crystal & space group & case & functional & remark & result \\
\hline
a-SiO₂ with 4.1 OH/nm² & - & etch step (*O)2Si(OH)2 + H2O(g) → (*O)Si(OH)3 + *OH (H2O breaking the Si-O back bond, with a neighbouring group of the surface as the proton's relay), at a site where one Si atom starts bonded to O at 1.60, O at 1.63, O at 1.64, O at 1.64 Å, 1.45 nm² cell & ωB97M-V//r²SCAN+rVV10 & r2SCAN+rVV10 missed its lab check on barriers; a higher saddle may lie on the way; one patch of a glass that a learned potential made; one site of one small amorphous model; the surface is metastable, as it has a lower form & activation barrier relative to the adsorbed state 2.26 eV; apparent activation barrier relative to the separated reactants 1.63 eV; E_a,rev 1.82 eV \\
the reaction CHNH* → HCN* + H* on Si-terminated TaSi2(10-12) & - & - & rev-vdW-DF2 & not checked against measurements & reaction energy relative to isolated adsorbed species, without coadsorbate interactions -0.06 eV \\
wurtzite ZnO & - & missing zinc atom, net spin 3 μB at charge +1 and 2 μB at charge 0 & hybrid DFT (HSE06) & such values missed their lab check & reorganization energy in charge state +1, from the optimized geometry of charge state 0 0.56 eV; Huang–Rhys factor in charge state +1, starting from the geometry of charge state 0 18; ħω_eff, charge state q = +1, along the +1/0 configuration coordinate 23 meV; reorganization energy in charge state 0, from the optimized geometry of charge state +1 0.63 eV; Huang–Rhys factor in charge state 0, starting from the geometry of charge state +1 18; ħω_eff, charge state q = 0, along the +1/0 configuration coordinate 28 meV \\
wurtzite GaN & P63mc & interstitial Rh, net spin 1 μB at charge 0 and 0 μB at charge -1, in a metastable form at charge 0 & hybrid DFT (HSE06) & - & offset ΔQ of the potential energy curve minima for charge states 0 and -1 1.35 amu^½ Å; max. atomic displacement, 0/-1 0.14 angstrom \\
adsorbed MoBr₄ on Mo(321) & - & - & optB88-vdW//rev-vdW-DF2 & the same calculation in rev-vdW-DF2 missed its lab check & ΔE_ads (negative for stable adsorption) -6.47 eV; formation energy relative to Mo(s), HBr(g) and H₂(g) -7.63 eV \\
amorphous InGaZnO₄ generated with a cooling rate of 3 K/ps & - & O atom (neighbours Ga at 1.87 Å (which has 4 O), Ga at 1.91 Å (5 O), Zn at 2.15 Å (4 O), Zn at 2.24 Å (3 O); 3.17 Å from the defect) at an O vacancy (charge 0; the missing O was bonded to 1 Ga and 3 Zn; nearest metals Ga at 1.6 Å, Zn at 1.8 Å, Zn at 1.8 Å, Zn at 3.1 Å and Ga at 3.4 Å) & r²SCAN with half a core hole & such values missed their lab check; a learned potential made the glass & change in oxygen K-edge X-ray absorption onset energy from that of the same atom without the defect -0.36 eV; O K-edge absorption centroid shift relative to the same atom without the defect -0.08 eV \\
NiSi2 & Fm-3m & free-standing 0.62 nm thick (111) film, 6 atomic layers, both faces Si-terminated and cut 0.78 Å above the next Ni layer, with 8 O atoms/nm² adsorbed in an ordered layer on the top face, 300 K, current along [1-21] & RPBE on rescaled r²SCAN geometries & not checked against measurements & ballistic conductance per unit width 3.27 G₀/nm; conductance per unit cross-section in the ballistic limit 0.400 ×10¹⁵ S/m²; ballistic conductance per unit area relative to bulk 0.645; conductivity normalised by its bulk value at the same constant τ 0.450 \\
gas-phase reaction AsMe2(OH) → AsMe2 + OH & - & - & r²SCAN-D4//PBE0-D3(BJ) & not checked against measurements & bond dissociation enthalpy, ΔH_298 341.0 kJ/mol \\